{"compound": "P3Sn4", "space_group": "R-3m", "method": "DFT (PBE)", "E_f [eV atom⁻¹]": 0.0}
{"compound": "MoW2S6", "system": "neutral Mo vacancy in a sheet, 36-atom cell", "method": "hybrid DFT (HSE06)", "calculated ε(lowest unoccupied) − ε(highest occupied) [eV]": 0.815}
{"compound": "Sn4GeS3Te2", "space_group": "R3m", "system": "(010) surface, 6.2 Å film", "method": "DFT (PBEsol)", "E_vac − E_CBM [eV]": 4.2}
{"compound": "Co4HfSi4Zr(010) surface", "space_group": "C2/m", "system": "5.5 Å film", "method": "RPBE", "remark": "doubtful: it includes the strain energy of another functional's geometry", "surface formation energy [J/m²]": 2.5}